| formula | system | functional | result |
|---|---|---|---|
| rock-salt AlN | carbon incorporated on the nitrogen sublattice | HSE06 | (+/2+) level relative to the valence band maximum 0.11 eV; (+/2+) level's depth below the conduction band minimum 5.94 eV; (0/+) level relative to the valence band maximum 0.45 eV; (0/+) level's depth below the conduction band minimum 5.61 eV; (-/0) level relative to the valence band maximum 0.81 eV; (-/0) level's depth below the conduction band minimum 5.25 eV |
| triclinic CaSi2O5 | (100) face, O termination above Si, O and O, from the bulk band edges | HSE06 | ionization potential (IP) 8.12 eV |